Relaxed structures from a DFT study of an O vacancy near the interface of amorphous La2O3 on amorphous SiO2

They can include metastable forms and reference structures, such as a clean host or a free molecule. Learned potentials proposed many of the starting structures, and made any amorphous part.

A periodic cell (La36O123Si35, charge -1, net moment 1 μB), relaxed in HSE06:
194
Lattice="11 0 0 0 11 0 0 0 26.0342" pbc="T T T"
Si 1.367 3.874 0.062
La 4.892 10.434 0.082
O 5.705 8.097 0.245
O 0.971 8.165 0.313
La 1.328 0.859 0.45
O 7.408 10.791 0.631
La 8.712 2.991 0.776
O 0.113 3.22 0.847
O 9.978 0.363 0.856
O 2.727 3.359 0.855
La 10.307 6.454 0.885
O 3.009 10.464 1.103
La 2.793 6.997 1.387
O 6.092 3.302 1.56
O 8.803 4.946 2.208
O 9.476 8.201 2.536
La 7.246 8.995 2.499
O 5.367 10.582 2.461
O 0.901 6.127 2.578
La 6.474 5.333 2.785
O 1.298 0.935 2.943
O 8.594 2.045 2.862
O 4.104 5.703 2.937
La 10.067 0.065 3.304
La 2.726 3.821 3.333
La 6.334 1.558 3.401
O 2.772 8.281 3.374
La 3.106 10.587 3.471
O 6.361 7.499 4.036
O 4.083 2.245 4.125
La 9.584 3.891 4.236
La 0.149 7.544 4.199
O 7.943 10.223 4.374
O 6.968 4.127 4.563
O 0.368 9.799 4.828
O 0.982 3.665 4.868
La 3.992 7.111 4.951
O 10.115 1.639 5.061
O 3.551 4.903 5.617
O 9.992 5.783 5.64
O 6.394 1.487 5.707
La 1.243 1.538 5.775
O 2.985 10.74 5.99
O 1.773 7.329 6.056
La 7.33 8.546 6.088
La 5.333 3.481 6.167
La 8.466 0.975 6.5
La 1.409 5.125 6.765
O 5.182 8.192 6.865
La 1.318 9.426 7.009
O 8.713 3.089 7.575
O 7.301 10.302 7.634
O 1.428 2.77 7.741
La 4.809 10.54 7.726
O 10.536 10.957 7.666
La 8.773 5.589 7.76
O 8.719 7.874 7.809
O 6.257 4.946 8.068
O 4.973 2.035 8.261
O 10.89 5.258 8.614
O 2.761 9.906 8.679
O 2.889 5.426 8.845
La 4.819 6.803 9.074
La 10.52 2.891 9.241
La 6.987 2.958 9.242
La 9.258 9.732 9.156
La 3.131 2.964 9.367
O 5.144 9.159 9.827
O 8.863 1.368 10.008
O 8.557 4.499 10.138
La 1.168 6.115 10.454
O 0.007 8.469 10.485
O 1.141 3.704 10.735
O 2.637 1.247 10.902
La 2.898 9.853 10.893
O 6.134 6.601 11.107
O 3.2 7.276 11.143
O 8.457 9.827 11.401
O 6.473 2.375 11.529
O 4.135 3.815 11.502
La 6.364 8.855 11.72
La 8.027 5.363 12.13
La 8.5 1.161 12.191
Si 5.357 3.173 12.373
O 4.848 10.556 12.442
La 1.987 2.617 12.569
O 10.655 6.268 12.643
La 10.248 8.747 12.633
La 4.25 6.104 12.816
O 0.015 1.469 12.952
O 1.534 9.707 13.021
O 6 4.447 13.114
O 8.824 3.375 13.213
O 1.937 5.082 13.2
O 4.587 2.104 13.375
O 8.173 7.626 13.365
Si 4.725 0.502 13.72
Si 0.557 5.635 13.837
O 5.688 7.705 13.897
O 9.492 10.708 13.939
O 3.297 0.225 14.445
Si 10.584 0.799 14.375
Si 2.025 10.203 14.464
O 6.06 0.364 14.648
O 10.741 4.483 14.645
Si 7.135 7.765 14.625
Si 9.425 3.505 14.705
O 0.911 6.84 14.927
O 0.842 0.098 15.16
O 9.931 2.042 15.229
O 2.485 8.899 15.317
O 3.465 6.348 15.403
O 7.345 9.195 15.389
O 8.258 4.128 15.642
O 7.447 6.606 15.709
Si 2.201 7.375 15.746
Si 6.692 10.565 15.933
O 5.615 4.822 16.036
Si 7.219 5.144 16.384
Si 4.236 5.428 16.583
O 7.748 0.482 16.74
O 5.436 10.214 16.895
O 3.139 4.312 16.994
O 2.09 7.4 17.361
O 0.987 2.896 17.651
O 4.494 6.488 17.773
O 7.429 5.107 17.962
Si 8.053 1.42 18.06
O 9.574 1.976 18.065
O 7.004 2.598 18.166
Si 2.381 3.515 18.186
Si 3.352 7.449 18.402
Si 0.114 1.779 18.481
Si 5.219 9.895 18.457
O 3.324 2.287 18.633
O 3.957 8.915 18.602
Si 6.625 4.025 19.053
O 6.599 9.256 19.052
O 4.885 0.25 19.265
O 7.966 0.47 19.37
O 1.982 4.491 19.418
Si 3.79 1.29 19.804
O 2.875 6.9 19.815
Si 7.66 10.043 19.999
O 0.445 2.019 20.094
O 9.087 9.304 20.243
O 2.523 0.439 20.353
O 7.78 3.911 20.367
Si 2.508 5.512 20.544
O 4.383 2.165 21.024
Si 1.179 0.964 21.102
O 3.802 4.852 21.215
O 0.317 8.199 21.199
Si 10.274 9.42 21.349
O 0.121 10.778 21.301
O 6.881 10.23 21.403
O 1.46 5.941 21.718
Si 4.467 3.546 21.851
Si 7.531 3.773 21.929
Si 1.334 7.483 22.234
O 2.855 8.096 22.221
O 5.95 3.85 22.352
O 1.685 1.596 22.509
O 8.047 2.337 22.545
O 8.203 4.96 22.812
O 9.549 9.378 22.78
Si 6.321 10.1 22.874
O 4.766 9.687 23.027
O 3.631 3.288 23.244
Si 3.871 8.388 23.419
O 6.394 0.519 23.646
O 0.841 7.773 23.745
O 7.16 8.998 23.707
Si 2.524 2.19 23.767
O 4.884 7.203 23.811
Si 7.561 1.643 23.919
O 8.98 7.108 24.05
Si 8.734 8.68 23.95
Si 8.295 5.643 24.261
O 8.8 0.86 24.64
O 1.425 2.996 24.671
O 3.372 1.297 24.818
O 3.051 8.721 24.794
O 0.941 10.332 24.769
Si 1.347 8.823 24.936
O 6.973 2.678 24.979
O 6.834 5.931 24.957
O 9.171 4.894 25.348
Si 5.513 6.831 25.282
O 9.146 9.29 25.386
La 4.872 3.512 25.706
O 1.342 5.45 25.949
Si 8.832 10.808 25.917
O 4.532 5.785 26.02

A periodic cell (La36O123Si35, charge -2), relaxed in HSE06:
194
Lattice="11 0 0 0 11 0 0 0 26.0342" pbc="T T T"
O 4.542 5.806 0.019
La 4.887 10.46 0.046
Si 1.376 3.877 0.079
O 5.714 8.119 0.254
O 0.968 8.158 0.298
La 1.33 0.858 0.434
O 7.407 10.809 0.625
La 8.713 2.99 0.776
O 9.975 0.38 0.859
O 0.118 3.224 0.861
O 2.736 3.371 0.88
La 10.308 6.458 0.88
O 3.015 10.467 1.097
La 2.789 7.024 1.392
O 6.085 3.318 1.566
O 8.804 4.951 2.218
O 9.463 8.211 2.535
La 7.231 9.016 2.486
O 5.372 10.611 2.454
O 0.899 6.151 2.587
La 6.466 5.35 2.768
O 8.589 2.052 2.87
O 4.097 5.721 2.95
O 1.291 0.922 2.953
La 10.063 0.065 3.304
La 2.723 3.844 3.339
La 6.327 1.586 3.395
O 2.781 8.306 3.378
La 3.126 10.606 3.46
O 6.351 7.516 4.027
O 4.061 2.248 4.136
La 9.567 3.895 4.244
La 0.114 7.54 4.213
O 7.935 10.23 4.377
O 6.947 4.141 4.552
O 0.973 3.68 4.87
O 0.32 9.786 4.852
La 3.982 7.125 4.955
O 10.116 1.642 5.061
O 3.545 4.912 5.626
O 9.966 5.791 5.644
O 6.397 1.508 5.704
La 1.248 1.549 5.765
O 2.973 10.737 5.984
O 1.758 7.333 6.063
La 7.326 8.546 6.078
La 5.33 3.494 6.175
La 8.465 0.973 6.496
La 1.408 5.127 6.779
O 5.176 8.202 6.856
La 1.306 9.434 7.015
O 8.711 3.09 7.571
O 7.293 10.303 7.626
O 1.427 2.768 7.74
La 4.804 10.535 7.727
O 10.53 10.968 7.68
La 8.766 5.59 7.779
O 8.708 7.874 7.806
O 6.254 4.945 8.065
O 4.967 2.033 8.263
O 10.887 5.251 8.621
O 2.751 9.935 8.683
O 2.882 5.416 8.85
La 4.812 6.796 9.094
La 10.514 2.881 9.243
La 6.985 2.952 9.248
La 9.251 9.726 9.158
La 3.122 2.951 9.381
O 5.136 9.152 9.818
O 8.843 1.375 10.011
O 8.548 4.501 10.136
La 1.166 6.103 10.473
O 10.982 8.445 10.468
O 1.131 3.687 10.738
O 2.637 1.245 10.92
La 2.916 9.86 10.9
O 6.133 6.597 11.099
O 3.202 7.266 11.14
O 8.452 9.824 11.389
O 6.458 2.384 11.526
O 4.116 3.816 11.508
La 6.368 8.848 11.723
La 8.019 5.362 12.143
La 8.486 1.16 12.206
Si 5.342 3.176 12.374
O 4.882 10.575 12.422
La 1.97 2.611 12.592
O 10.639 6.266 12.649
La 10.242 8.74 12.63
La 4.238 6.107 12.847
O 10.997 1.457 12.925
O 1.546 9.671 12.99
O 5.985 4.453 13.11
O 8.81 3.376 13.2
O 1.923 5.09 13.175
O 4.579 2.105 13.377
O 8.158 7.635 13.354
Si 4.738 0.5 13.718
Si 0.547 5.628 13.84
O 5.679 7.722 13.885
O 9.488 10.689 13.911
O 3.304 0.192 14.41
Si 10.577 0.783 14.359
Si 2.03 10.173 14.438
O 6.067 0.369 14.649
O 10.743 4.454 14.62
Si 7.125 7.78 14.625
Si 9.413 3.494 14.7
O 0.903 6.82 14.936
O 0.847 0.078 15.101
O 9.898 2.018 15.189
O 2.491 8.864 15.279
O 3.452 6.31 15.407
O 7.344 9.208 15.379
O 8.249 4.142 15.616
O 7.428 6.606 15.688
Si 2.202 7.352 15.754
O 5.607 4.809 16.027
Si 6.704 10.582 15.952
Si 7.207 5.145 16.379
Si 4.217 5.377 16.602
O 7.752 0.497 16.748
O 5.44 10.207 16.892
O 3.135 4.26 17.001
O 2.1 7.405 17.362
O 1.01 2.77 17.587
O 4.485 6.459 17.769
O 7.426 5.131 17.951
Si 8.126 1.46 18.065
O 9.619 2.002 18.067
O 7.034 2.62 18.155
Si 2.311 3.449 18.178
Si 0.193 1.438 18.366
Si 3.362 7.436 18.408
Si 5.233 9.899 18.462
O 3.994 8.888 18.608
O 3.347 2.328 18.725
Si 6.635 4.024 19.043
O 6.622 9.269 19.05
O 4.892 0.249 19.263
O 7.945 0.509 19.38
O 1.915 4.518 19.351
Si 3.804 1.282 19.844
O 2.883 6.885 19.82
Si 7.679 10.076 19.988
O 0.515 2.016 20.055
O 9.104 9.341 20.246
O 7.784 3.951 20.374
O 2.587 0.411 20.451
Si 2.464 5.481 20.501
Si 1.192 0.994 21.075
O 4.461 2.128 21.071
O 3.738 4.786 21.183
O 0.337 8.221 21.18
Si 10.304 9.455 21.338
O 6.892 10.23 21.404
O 0.151 10.799 21.387
O 1.447 5.943 21.7
Si 4.474 3.536 21.845
Si 7.52 3.81 21.927
Si 1.345 7.486 22.204
O 2.876 8.083 22.219
O 5.942 3.92 22.355
O 1.698 1.617 22.522
O 8.016 2.368 22.554
O 8.203 4.984 22.828
O 9.563 9.348 22.77
Si 6.337 10.094 22.869
O 4.782 9.683 23.051
O 3.663 3.291 23.268
Si 3.88 8.383 23.419
O 6.41 0.507 23.662
O 0.854 7.776 23.725
O 7.171 8.986 23.704
Si 2.536 2.195 23.761
O 4.89 7.199 23.829
Si 7.552 1.658 23.92
Si 8.748 8.682 23.948
O 8.996 7.112 24.114
Si 8.298 5.648 24.281
O 8.805 0.898 24.649
O 1.45 3.001 24.695
O 3.382 1.305 24.835
O 3.055 8.722 24.793
O 0.943 10.33 24.782
Si 1.349 8.818 24.919
O 6.953 2.676 24.995
O 6.841 5.937 24.989
Si 5.521 6.846 25.301
O 9.171 4.882 25.362
O 9.152 9.319 25.378
La 4.862 3.531 25.69
Si 8.832 10.829 25.91
O 1.348 5.454 25.969

A periodic cell (La72O247Si70, charge +2), relaxed in HSE06:
389
Lattice="11 11 0 -11 11 0 0 0 26.0342" pbc="T T T"
Si 1.342 3.882 0.041
La -6.159 10.402 0.132
La 4.905 10.396 0.132
Si 1.303 14.831 0.087
O -5.429 8.072 0.224
O 5.697 8.074 0.23
O 0.931 8.171 0.33
O 0.988 19.143 0.263
La 1.297 11.806 0.499
La -9.703 11.867 0.469
O -3.642 10.773 0.612
O 7.393 10.776 0.621
La -2.314 2.986 0.786
O 0.071 3.236 0.799
O -1.056 11.316 0.843
O 9.957 11.366 0.848
La -2.333 14.002 0.797
O 2.676 14.303 0.843
O 2.682 3.346 0.854
La -0.708 6.426 0.912
O 0.064 14.172 0.884
La -0.7 17.471 0.912
O -8.057 10.43 1.114
O 3.001 10.441 1.108
La 2.782 6.979 1.391
La 2.778 17.965 1.383
O -4.884 14.259 1.56
O 6.114 14.291 1.569
O -2.198 4.921 2.216
O -2.23 15.952 2.188
O -1.554 8.164 2.54
La -3.773 8.965 2.515
La 7.268 8.958 2.514
O -5.678 10.544 2.471
O 5.371 10.536 2.471
O 0.896 6.094 2.58
O 0.878 17.107 2.579
O -1.482 19.233 2.551
O -2.419 13.026 2.845
La -4.487 5.307 2.859
O 4.099 5.682 2.919
O 1.279 11.88 2.932
O -9.714 11.965 2.925
O 8.605 13.027 2.861
La -4.529 16.286 2.862
O 4.13 16.681 2.89
La -0.956 11.043 3.313
La 10.067 11.053 3.313
La 2.711 3.806 3.351
O 2.756 8.262 3.372
La -4.67 12.493 3.443
La 6.361 12.497 3.442
La 2.761 14.794 3.353
O 2.736 19.237 3.381
La -7.963 10.552 3.49
La 3.105 10.566 3.487
O 6.383 7.463 4.044
O -4.62 7.47 4.063
O 4.127 13.221 4.104
O -6.872 13.279 4.118
La 0.142 7.52 4.21
La -1.354 14.883 4.201
La 0.209 18.561 4.209
La -1.397 3.857 4.253
O -3.096 10.233 4.347
O 7.937 10.221 4.361
O -3.987 4.077 4.609
O -3.994 15.058 4.614
O 0.468 20.836 4.81
O 0.986 3.63 4.901
La -6.982 7.101 4.946
La 3.987 7.101 4.948
O 0.316 9.77 4.856
O 1.014 14.62 4.869
O -0.903 12.641 5.046
O -0.897 1.613 5.08
O 3.559 4.896 5.613
O -0.995 5.765 5.643
O 3.584 15.89 5.583
O -0.954 16.753 5.62
O 6.378 12.432 5.745
La 1.225 1.513 5.822
O -4.681 12.393 5.767
La 1.208 12.5 5.82
O -7.976 10.748 5.987
O 2.968 10.719 5.975
O 1.78 7.311 6.053
La 7.328 8.543 6.099
La -3.642 8.551 6.112
O 1.813 18.329 6.075
La -5.679 14.451 6.173
La 5.346 14.453 6.183
La -2.545 11.999 6.497
La 8.472 11.968 6.542
La 1.43 16.109 6.748
La 1.421 5.108 6.77
O -5.789 8.183 6.863
O 5.18 8.174 6.863
La 1.321 9.399 7.008
La 1.368 20.425 7.027
O -2.277 3.084 7.595
O -2.285 14.073 7.598
La -2.214 5.589 7.75
O -3.644 10.306 7.658
O 7.312 10.283 7.658
La 4.817 10.55 7.719
La -6.154 10.598 7.673
O 10.545 10.909 7.656
O -0.432 11.032 7.659
O 1.452 13.774 7.745
La -2.205 16.57 7.717
O 1.436 2.758 7.775
O -2.224 7.888 7.821
O -2.277 18.852 7.797
O -4.734 4.941 8.071
O -4.735 15.943 8.074
O -6.011 13.037 8.288
O 4.988 13.031 8.275
O -0.098 5.263 8.619
O -0.093 16.247 8.585
O 2.77 9.905 8.658
O -8.206 9.995 8.684
O 2.911 5.415 8.846
O 2.907 16.422 8.827
La -6.169 6.797 9.026
La 4.843 6.8 9.022
La -1.691 9.779 9.146
La 9.268 9.697 9.158
La -0.457 13.881 9.233
La -0.472 2.906 9.269
La -4.003 13.975 9.255
La 6.996 13.954 9.258
La -7.85 13.971 9.386
La 3.147 13.972 9.364
O -5.831 9.162 9.826
O 5.157 9.16 9.805
O -2.107 12.36 10.034
O 8.878 12.36 10.019
O -2.416 4.492 10.136
O -2.405 15.511 10.127
La 1.187 6.121 10.425
La 1.155 17.126 10.411
O 0.135 8.555 10.516
O -0.026 19.426 10.496
O 1.179 3.704 10.749
O 1.153 14.725 10.74
La 2.836 9.833 10.866
La -7.999 9.888 10.883
O 2.613 12.242 10.884
O -8.287 12.263 10.958
O -4.864 6.57 11.095
O 6.149 6.6 11.102
O 3.203 7.297 11.111
O 3.197 18.284 11.109
O -2.473 9.823 11.414
O 8.474 9.815 11.437
O 4.165 14.803 11.519
O 6.516 13.395 11.566
O -4.442 13.47 11.576
O -6.809 14.836 11.555
La -4.575 8.841 11.661
La 6.348 8.875 11.673
La -2.968 5.339 12.107
La -2.948 16.368 12.085
La 8.537 12.142 12.194
La -2.477 12.152 12.197
O 4.804 10.533 12.442
O -5.963 10.613 12.444
Si -5.578 14.222 12.433
Si 5.383 14.171 12.406
La 2.011 13.613 12.547
La 2.024 2.622 12.585
O -0.334 6.256 12.594
La -0.7 8.754 12.633
La -0.715 19.742 12.644
La 4.257 6.12 12.738
La 4.265 17.109 12.732
O -0.313 17.253 12.666
O 0.01 1.519 12.957
O -9.385 9.738 13.02
O 0.018 12.526 13.038
O 1.544 9.736 13.084
O -2.176 3.371 13.234
O 1.962 5.091 13.193
O 6 15.448 13.169
O -4.958 15.499 13.2
O -2.78 7.588 13.348
O -2.151 14.383 13.252
O 1.961 16.033 13.277
O -6.313 13.131 13.439
O 4.607 13.085 13.392
O -2.803 18.591 13.427
Si -6.136 11.528 13.734
Si 4.722 11.479 13.716
Si 0.567 5.637 13.788
O -5.28 7.721 13.86
O 5.669 7.715 13.883
Si 0.584 16.629 13.861
O -1.485 10.732 14.011
O 9.577 10.699 13.99
Si -0.356 0.827 14.387
Si -0.394 11.822 14.438
Si -8.884 10.247 14.451
Si 2.039 10.223 14.52
O -7.542 11.178 14.464
O 3.334 11.213 14.519
O -0.237 4.501 14.635
Si -3.837 7.75 14.571
Si 7.102 7.749 14.609
O 6.077 11.31 14.627
Si -1.531 3.501 14.694
O -4.768 11.425 14.666
Si -1.54 14.505 14.718
O -0.28 15.543 14.741
O 0.907 6.868 14.861
O 0.965 17.851 14.93
O -10.029 11.206 15.127
O 0.873 11.139 15.233
O -1.023 2.059 15.269
O -1.038 13.072 15.339
O 3.474 6.363 15.383
O -8.497 8.948 15.355
O 2.462 8.915 15.403
O -3.585 9.153 15.376
O 3.571 17.441 15.368
O 7.293 9.119 15.473
O -2.682 4.123 15.678
O -3.565 6.609 15.699
Si 2.173 7.369 15.717
O -2.761 15.077 15.687
O -3.669 17.569 15.74
Si 2.25 18.414 15.719
Si 6.691 10.536 15.915
Si -4.134 10.559 15.887
O -5.454 15.689 16.101
O 5.673 15.775 16.142
Si -3.876 16.08 16.241
Si -3.725 5.152 16.35
Si 4.139 5.372 16.527
Si 4.28 16.478 16.511
O 7.836 11.418 16.639
O -2.931 11.37 16.682
O 3.095 15.391 16.836
O 3.03 4.25 16.87
O -5.352 10.356 16.93
O 5.471 10.353 16.976
O 2.028 7.26 17.331
O 2.147 18.364 17.34
O 0.967 2.798 17.747
O 4.416 6.303 17.821
O 1.144 13.734 17.817
O 4.53 17.412 17.804
O -3.624 15.983 17.93
O -3.384 5.178 17.951
Si -2.231 11.965 17.986
Si 8.261 12.164 17.998
Si 2.356 3.503 18.14
O -0.598 11.811 18.129
O -2.484 13.6 18.134
O 7.578 13.623 18.121
Si 2.485 14.639 18.102
O -1.137 1.294 18.189
Si 3.286 7.349 18.36
O 3.88 8.827 18.396
O -6.968 8.926 18.445
Si -5.727 9.936 18.428
Si 5.1 9.854 18.449
Si 3.413 18.458 18.358
O 3.601 13.531 18.513
O -7.555 13.404 18.602
Si -0.255 2.521 18.777
Si -3.097 14.84 18.849
O -1.215 3.826 18.871
Si -2.834 3.949 18.853
Si 0.519 12.705 18.853
O -4.403 9.257 19.104
O 6.401 9.176 19.158
O -6.145 11.264 19.246
O 1.957 4.532 19.336
O 4.496 11.123 19.302
O -2.922 11.408 19.314
O 7.693 11.382 19.282
O 1.977 15.591 19.303
Si 3.623 12.394 19.637
O 2.852 6.915 19.825
O 1.919 11.949 19.753
Si -7.24 12.319 19.758
O 2.962 17.958 19.8
Si -3.316 10.007 20.03
Si 7.525 9.983 20.027
O 0.36 2.192 20.248
O -1.915 9.223 20.25
O 8.987 9.309 20.226
O -8.582 11.563 20.225
O 0.021 13.174 20.345
O -3.322 4.017 20.39
O -3.148 14.923 20.395
Si 2.486 5.503 20.513
Si 2.516 16.581 20.487
O 4.031 13.082 21.016
O -6.573 13.159 20.971
O 3.815 4.785 21.072
Si -9.886 12.024 21.091
O 3.782 15.778 21.071
O 0.324 8.156 21.214
O 0.085 10.733 21.246
Si 0.89 12.083 21.234
O 0.253 19.228 21.156
O 0.057 21.821 21.183
Si -0.785 20.459 21.309
Si -0.746 9.335 21.375
O 6.797 10.264 21.426
O -4.05 10.358 21.407
O 1.449 16.983 21.636
O 1.48 5.895 21.726
Si -6.581 14.517 21.838
Si 4.293 14.473 21.845
Si -3.572 3.736 21.953
Si -3.479 14.756 22.035
O 2.812 19.135 22.147
O 2.84 8.077 22.234
O 5.825 14.656 22.186
O -5.062 14.895 22.185
Si 1.295 18.531 22.19
Si 1.336 7.435 22.27
O -9.294 12.544 22.505
O 1.704 12.513 22.502
O -2.982 13.296 22.508
O 8.003 13.311 22.498
O -1.488 20.445 22.747
O -2.995 4.946 22.826
O -1.463 9.375 22.792
Si -4.713 10.141 22.842
O -2.773 15.959 22.791
O -6.257 9.702 22.857
Si 6.266 10.109 22.911
O 4.717 9.687 23.058
O -7.382 14.276 23.215
O 3.473 14.328 23.225
Si -7.156 8.433 23.339
Si 3.849 8.366 23.448
O -4.68 11.552 23.631
O -6.149 7.242 23.736
O -3.882 9.037 23.667
O 7.139 9.011 23.7
O 6.344 11.537 23.658
O 0.817 18.803 23.698
O 4.878 7.185 23.793
O 0.813 7.729 23.76
Si -8.491 13.172 23.777
Si 2.474 13.174 23.833
O -2.119 7.093 23.947
Si -2.326 8.669 23.94
Si -3.479 12.622 23.929
Si 7.528 12.645 23.916
O -2.024 18.133 23.943
Si -2.278 19.709 23.921
Si -2.803 5.649 24.272
Si -2.684 16.682 24.259
O 1.417 3.01 24.639
O -2.249 11.819 24.617
O 8.764 11.863 24.63
O -7.965 8.794 24.704
O 0.939 10.311 24.726
O 1.319 13.924 24.679
O 3.023 8.664 24.817
O -10.103 10.351 24.758
O -7.63 12.302 24.823
O 3.376 12.3 24.811
Si 1.322 8.801 24.95
O -4.037 13.744 24.898
O 6.947 13.732 24.919
O -4.153 16.95 24.908
Si 1.335 19.849 24.905
O -4.248 5.949 24.974
Si -5.597 6.829 25.234
O -1.892 4.915 25.329
Si 5.509 6.811 25.27
O -1.804 15.923 25.32
O -1.91 9.253 25.379
O 9.138 9.291 25.362
La -6.164 14.475 25.797
La 4.853 14.503 25.799
O 1.336 5.457 25.927
Si -2.212 10.776 25.918
Si 8.817 10.805 25.911
O 1.287 16.401 25.949
O 4.39 16.763 25.887
O 4.537 5.75 25.991
